Computed values

formula; symmetry; theory; remark; energy of mixing from CsFe2P2 and CsFe2Sb2 in the I4/mmm structure [meV/atom]
ordered CsFe2Sb1.5P0.5; No. 38; TM; doubtful: it includes the strain energy of another functional's geometry; 77.11